| Crystal | Symmetry | Case | Method | Remark | Result |
|---|---|---|---|---|---|
| adlayer of MeCp on Al-terminated D023-ZrAl3(110) | - | A = 2.45 nm² | rev-vdW-DF2 | not checked against measurements | mean reaction energy per adsorbate for forming the adlayer from CH4(g) and H2(g), at 0.4 nm⁻² 5.30 eV; mean reaction energy per adsorbate for forming the adlayer from CH4(g) and H2(g), at 0.8 nm⁻² 5.33 eV; mean reaction energy per adsorbate for forming the adlayer from CH4(g) and H2(g), at 1.2 nm⁻² 5.32 eV; mean reaction energy per adsorbate for forming the adlayer from CH4(g) and H2(g), at 1.6 nm⁻² 5.32 eV; mean reaction energy per adsorbate for forming the adlayer from CH4(g) and H2(g), at 2.0 nm⁻² 5.34 eV; mean reaction energy per adsorbate for forming the adlayer from CH4(g) and H2(g), at 2.4 nm⁻² 5.40 eV |
| a-In–Ga–Zn–O with cation ratio In:Ga:Zn = 3:1:1 | - | H atom (neighbours In at 1.84 Å (which has 5 O); nearest O at 2.74 and 2.79 Å; H at 2.05 Å) at an O vacancy holding two H (charge +2; as one H on metal and a hydroxyl; the missing O was bonded to 4 In; nearest metals In at 2.1 Å, In at 2.5 Å, In at 2.6 Å, In at 3.1 Å and In at 3.7 Å) | HSE06 on r²SCAN geometries | such values missed their lab check, which had only other elements; a learned potential made the glass | nuclear quadrupole coupling constant C_Q of ²H 0.038 MHz; quadrupolar asymmetry 0.21 |
| heavily cadmium-doped AlP (F-43m, 1.5×10²¹ dopant atoms/cm³ on 6.25% of the aluminum sites) | - | periodic dopants in the neutral charge state, lattice vectors of the r2SCAN-relaxed undoped host, spin-orbit effects omitted | LAK on r²SCAN geometries | the same calculation in HSE06 missed its lab check | optical effective mass m*_opt (undoped host, rigid bands, same hole concentration) 0.692 m₀; unscreened plasmon energy of the undoped host at matched hole density in the rigid-band approximation (RBA) 1.74 eV |
| chlorinated m-HfO2(-111), Cl areal density 9.2 × 10¹⁴ cm⁻² | - | reaction Hf(NH2)* + 3 Cl* → Hf vacancy + HfCl3(NH2)(g) at a top Hf atom (originally bonded to 4 O and 3 Cl), cell area 1.31 nm² | r²SCAN+rVV10 | not checked against measurements; a state may be metastable; includes the strain of a crowded layer; may include a rearrangement of the surface | E_des of the etch product 2.34 eV |
| 4H-SiC | - | Mg(Si)–Si(C), at the hexagonal Si site and the quasi-cubic C site, total magnetic moment 1 μB (charge +1) and 0 μB (charge 0), metastable state of charge 0 | HISS | it has rearranged away from the named sites; one charge is never the lowest (negative U); this method missed its lab check | (+/0) thermodynamic transition level above the valence band edge 1.04 eV; (+/0) thermodynamic transition level below the conduction band edge 2.64 eV |
| Re | P63/mmc | Li on Re's site at the I2 stacking fault on (0001) | r2SCAN meta-GGA | not checked against measurements | segregation energy at the site closest to the fault plane (negative = bound) -0.054 eV; minimum segregation energy among sites near the fault, negative if attractive -0.088 eV |
| the sublimation Mn2(C7H12N3)2(C5H5)2(s) → Mn2(C7H12N3)2(C5H5)2(g) (C7H12N3 has SMILES C1CN=C2[N-]CCCN2C1) | - | molecular crystal, space group P-1, 1 formula unit per primitive cell | PBE0-D4//rev-vdW-DF2 | the same calculation in rev-vdW-DF2 missed its lab check on differences between like compounds; the crystal's bond lengths may be wrong, to judge by measurements | energy of sublimation in the static-lattice approximation 167.7 kJ/mol; enthalpy of sublimation at 298 K 161.8 kJ/mol; dispersion component (D4) of the static energy of sublimation 165.3 kJ/mol |
| diamond (C) | - | Mg(C)–N(C), -1 charge state, C_3v configuration | HSE06 at r²SCAN's lattice | - | mean separation of the defect's nitrogen atom from 3 neighbouring carbon atoms 1.479 angstrom |
| Ru(10-10) with 1.1 F per nm² on its terrace | - | etch step *RuO2F + *F → RuO2F2(g) (the Ru is an adatom, and takes F from the terrace), 0.92 nm² cell | r²SCAN+rVV10 | not checked against measurements; a higher saddle may lie on the way; r2SCAN+rVV10's magnetism here may be an artefact; the initial surface has a lower form | activation barrier 1.20 eV; E_a,overall (largest rise from any state to a later one, incl. desorption) 7.01 eV |
| tetragonal MoSi2(110) (Mo/Si-terminated) with N in a subsurface interstitial site | - | least strongly bound atom of the N adlayer (9.3 nm⁻², 5 per cell), lowest-energy site at a depth of 2.15 to 4.3 Å, other adatoms remaining on the surface | rev-vdW-DF2 | the layer reconstructs the surface, and other reconstructions may be lower | vertical position of N above the clean surface's outermost atoms -2.66 angstrom; r(N–nearest Si) 1.79 angstrom; r(N–nearest Mo) 2.02 angstrom; d(N–N) to the nearest other atom of the adlayer 4.38 angstrom; Bader effective charge of N -1.91 e |
| the gas-phase dissociation LaH(OiPr)2⁺ (rearranged) → LaH(OiPr)⁺ + OiPr | - | - | ωB97M-V//ωB97X-D3(BJ) | not checked against measurements | ΔE of dissociation at 0 K 3.15 eV |
| CH3OH* → CH3O* + H* on Mo(110) already carrying 10.7 × 10¹⁴ O adatoms/cm² | - | A = 1.12 nm² | harmonic transition-state theory on RPBE//rev-vdW-DF2 | the layer rearranges into a lower form than its reference; the layer has a lower arrangement that the search missed | log10 of the backward rate constant in site⁻¹ s⁻¹ at 300 °C and unit coverages -2.0 |
| amorphous indium magnesium oxide (In:Mg = 5:1 in atomic ratio) with interstitial hydrogen | - | q = +1, O–H group with O–In = 2.18, 2.30, 2.36 Å and H···O = 2.53 Å to the next O | r2SCAN meta-GGA | a learned potential made the glass; this method's wavenumbers just missed their lab check | harmonic vibrational frequency of the O-H stretch 3634 cm⁻¹; oxygen–hydrogen bond length 0.973 angstrom; Bader charge of the hydrogen atom 0.60 e |
| near-interface Si_C defect in SiO2/4H-SiC(1-100) | - | 0.2 Å into the amorphous SiO2 from interface 2, at a site bonded to 1 O + 3 Si, Fermi level at the VBM of 4H-SiC, against Si and graphite | HSE06 hybrid DFT | one site in one model; not checked against measurements | defect formation energy E_f for q = +2 -0.51 eV; defect formation energy E_f for q = 0 0.19 eV; defect formation energy E_f for q = -1 3.70 eV; defect formation energy E_f for q = -2 7.57 eV |
| a-In–Ga–Zn–O with cation ratio In:Ga:Zn = 2:1:3 | - | O atom (bonded to 2 In, 1 Ga and 1 Zn; 2.84 Å from the defect) at an O vacancy holding one H (charge -1; as H on metal; the missing O was bonded to 3 In; nearest metals In at 2.1 Å, In at 2.6 Å, In at 2.6 Å, Ga at 2.6 Å and Ga at 3.1 Å) | r2SCAN meta-GGA | such values missed their lab check; a learned potential made the glass; the structure isn't a minimum in HSE06; it may ionize in a larger cell; metals trap two of the electrons, and in HSE06 such forms are almost never as stable as charge +1; the sign means little, as η is near 1 | C_Q(¹⁷O) 1.27 MHz; quadrupolar asymmetry 0.93 |
| hydroxylated monoclinic ZrO2(-111) surface (4.5 bridging OH/nm²) | - | C atom (in C12H33HfN4; bonded to 3 H and N; one of 4 alike) of reacted Hf(NEtMe)4 (turned into C12H33HfN4 (with H from the slab, on O and Zr)), adsorbate coverage of 0.75 per nm² | HSE06 ΔSCF on r²SCAN+rVV10 geometries | not checked against measurements; other products may be lower | core-level shift of C 1s, referenced to C bonded to 3 H and N in isolated Hf(NEtMe)4, mean of 4 such atoms -0.57 eV |